According to PET-MAD-S 1.6 (machine-learned potential), tetragonal ordered Zr0.5Ti0.5CoCuIn (P-4m2) (ε_biax = +1.6% in the (110) plane, all other strains zero) (remark: without LO-TO splitting) has a maximum zone-center phonon frequency (no LO-TO splitting) of 219 1/cm.
At the GGA-PBEsol level, trigonal Ba3Se2Te (P-3m1) (remark: without LO-TO splitting) shows a maximum zone-center phonon frequency (no LO-TO splitting) of 148 1/cm.
At the GGA-PBEsol level, CdSiF6 (R-3) (remark: without LO-TO splitting) shows a maximum zone-center phonon frequency (no LO-TO splitting) of 701 1/cm.
According to r²SCAN, cubic CuPd2Sn (Fm-3m) (remark: without LO-TO splitting) has a maximum zone-center phonon frequency (no LO-TO splitting) of 177 1/cm.
At the HSE level, tetragonal Cu4PtAl5 (P4/mmm) (remark: without LO-TO splitting) shows a maximum zone-center phonon frequency (no LO-TO splitting) of 349 1/cm.
According to GGA-PBEsol, cubic La3CoSn (Pm-3m) ((111) in-plane biaxial strain of -1.6%) (remark: without LO-TO splitting) has a maximum zone-center phonon frequency (no LO-TO splitting) of 143 1/cm.
At the PET-OMat-S (machine-learned potential) level, cubic V2Rh (Fd-3m) (remark: without LO-TO splitting) shows a maximum zone-center phonon frequency (no LO-TO splitting) of 437 1/cm.
According to GGA-PBEsol, Y2SSeH2 (P-3m1) (remark: without LO-TO splitting) has a maximum zone-center phonon frequency (no LO-TO splitting) of 1175 1/cm.
At the GGA-PBEsol level, rhombohedral SrSb2SnO6 (R3) ([0001] axis strained uniaxially by +1.5%) (remark: without LO-TO splitting) shows a maximum zone-center phonon frequency (no LO-TO splitting) of 656 1/cm.
According to optPBE-vdW, rhombohedral tin telluride (R-3m) ((0001) in-plane biaxial strain of +0.75%) (remark: without LO-TO splitting) has a maximum zone-center phonon frequency (no LO-TO splitting) of 158 1/cm.
At the SevenNet-l3i5+D3(BJ) (machine-learned potential) level, trigonal IrSF (P3m1) (P = 4 GPa) (remark: without LO-TO splitting) shows a maximum zone-center phonon frequency (no LO-TO splitting) of 440 1/cm.
At the GGA-PBEsol level, tetragonal ZrIr2Pd (P4/mmm) (with the lattice vectors of ZrIr2Ni) (remark: without LO-TO splitting) shows a maximum zone-center phonon frequency (no LO-TO splitting) of 247 1/cm.
At the GGA-PBEsol level, orthorhombic Al2SnO5 (Cmcm) (remark: without LO-TO splitting) shows a maximum zone-center phonon frequency (no LO-TO splitting) of 850 1/cm.
According to GGA-PBEsol, Na2CuBi (Cmcm) (remark: without LO-TO splitting) has a maximum zone-center phonon frequency (no LO-TO splitting) of 223 1/cm.
According to GGA-PBEsol, orthorhombic strontium zinc oxide (Pnma) (P = 8 GPa) (remark: without LO-TO splitting) has a maximum zone-center phonon frequency (no LO-TO splitting) of 605 1/cm.
At the r²SCAN level, tetragonal NbRh3In2 (P4/mmm) (remark: without LO-TO splitting) shows a maximum zone-center phonon frequency (no LO-TO splitting) of 223 1/cm.